- CrFe3As3 (C2/m): r2SCAN+rVV10 formation energy -0.09 eV atom⁻¹
- Sc₅C₂ (P2₁/m, No. 11): r2SCAN formation energy -0.48 eV atom⁻¹
- CrMg₅As₄ (I2₁2₁2₁, No. 24): r2SCAN+rVV10 formation energy -0.61 eV atom⁻¹
- MoNi2Cu (Pmmn): r2SCAN formation energy 0.07 eV atom⁻¹
- Ir₂PtO₆ (Pmn2₁, No. 31): r2SCAN formation energy -0.84 eV atom⁻¹
- Bi2SiSe5 (P-1): r2SCAN+rVV10 formation energy -0.37 eV atom⁻¹
- Ba2(AsO4)F (P4/nmm): r2SCAN formation energy -2.65 eV atom⁻¹
- Ti₉N (C2/m, No. 12): r2SCAN formation energy -0.40 eV atom⁻¹
- Ni₃CuO₄ (Cmmm, No. 65): HSE06 formation energy -1.25 eV atom⁻¹
- CuSrC (P-1, No. 2): r2SCAN formation energy -0.08 eV atom⁻¹
- CaNiN2 (Pm): r2SCAN formation energy -0.43 eV atom⁻¹
- V₂Ta₄Sr₅Ba₂O₂₁ (R32, No. 155): r2SCAN formation energy -3.23 eV atom⁻¹
- Ruddlesden-Popper Al₂La₂SrO₇: r2SCAN formation energy -3.51 eV atom⁻¹
- TaRe2Si (Fm-3m): r2SCAN formation energy -0.27 eV atom⁻¹
- IrSe2 (P-3m1): r2SCAN+rVV10 formation energy -0.33 eV atom⁻¹
- TaGa₂Cu₂Se₅ (Pm, No. 6): r2SCAN+rVV10 formation energy -0.53 eV atom⁻¹
- Al₃MnGe (P1, No. 1): r2SCAN formation energy 0.00 eV atom⁻¹
- Ga₃MnO₆ (P1, No. 1): r2SCAN+U formation energy -2.12 eV atom⁻¹
- BeTh₂Si (Pmmm, No. 47): r2SCAN formation energy -0.45 eV atom⁻¹
- Cr₆Ti₃Zr₃Ge₅Si (P-62m, No. 189): r2SCAN formation energy -0.52 eV atom⁻¹
- Ru₄Co₃RbO₁₂ (Im-3, No. 204): r2SCAN formation energy -1.20 eV atom⁻¹
- iron ditelluride (FeTe₂) (C2/m, No. 12): r2SCAN+rVV10 formation energy -0.06 eV atom⁻¹; vs lab value: FeTe2 (Pnnm): formation enthalpy -17.2 kcal/mol, or -0.249 eV/atom (298 K)
- Al₂GaCo (Cm, No. 8), no spin: r2SCAN formation energy -0.32 eV atom⁻¹
- MgNi4S5 (Amm2): r2SCAN+rVV10 formation energy -0.67 eV atom⁻¹
- Bi2CdHfS6 (Pbcn), no spin: r2SCAN+rVV10 formation energy -0.87 eV atom⁻¹
- ordered Ta₀.₅Nb₀.₅SiN₃ (Cm, No. 8): r2SCAN formation energy -1.07 eV atom⁻¹
- Ca2NiAg (Pnma): r2SCAN formation energy -0.19 eV atom⁻¹
- Fe3O(HPO4)2(OH)3 (Cm): r2SCAN+U+rVV10 formation energy -1.67 eV atom⁻¹
- AlGe (P4/mmm, No. 123): r2SCAN formation energy 0.32 eV atom⁻¹
- Al2O3 (P61): r2SCAN formation energy -3.19 eV atom⁻¹; vs lab value: Al2O3 (corundum, R-3c): formation enthalpy -1675.7 kJ/mol (298 K, internally consistent dataset, optimised value)
- NiB₈ (P-1, No. 2): r2SCAN formation energy 0.03 eV atom⁻¹
- Zn3Al2Si3P8 (I-43m): LAK formation energy -0.46 eV atom⁻¹